Simulation summary

Calculations on the band of the bend of OH bonded to Si (2 modes per cell) at the reacting site after the step O-H* + Si(nPr)(OMe)3 → O-Si(nPr)(OMe)2* + MeOH on amorphous SiO2 surface with 4.1 OH groups per nm² (1.5 nm² cell) with r2SCAN+rVV10 (remark: one small patch, and a learned potential made the glass; the product may have lower forms) yield a relative contribution of the named vibration to the band of 51 %.
With r2SCAN+rVV10, we obtain for the band of the Hf-O stretch of OH bonded to two Hf (mixed with the skeletal bend at Hf bonded to three Cl and three O; one mode per cell) at the reacting site after the step O-H* + HfCl4 → O-HfCl3* + HCl on hydroxylated (-111)-oriented monoclinic HfO2 surface with 2.3 × 10¹⁴ terminal and 2.3 × 10¹⁴ bridging OH per cm² (1.3 nm² cell) (remark: the product may have lower forms; less sure, as it couples to atoms that were held) a relative contribution of the named vibration to the band of 44 %.
Calculations on the band of the twist of NH2 bonded to Al and Hf (mixed with the bend of NH bonded to three Al; wag of NH2 bonded to Al and Hf; one mode per cell) at the reacting site after the step N-H* + HfCl4 → N-HfCl3* + HCl on AlN(10-10), with one NH2 on each top Al and one H on each top N (0.9 nm² cell) with r2SCAN+rVV10 (remark: noisy force constants; the product may have lower forms) yield a relative contribution of the named vibration to the band of 38 %.
Calculations on the band of the rock of SiH2 bonded to Cl and Si (mixed with the motion of the slab's own bonds; one mode per cell) at the reacting site after the step SiH2Cl2(g) → SiH2Cl* + Cl* (at an adatom and the nearest rest atom (bare Si and bare Si)) on clean Si(111)-2×2 with adatoms (1.5 nm² cell) with r2SCAN+rVV10 (remark: the product may have lower forms) yield a relative contribution of the named vibration to the band of 71 %.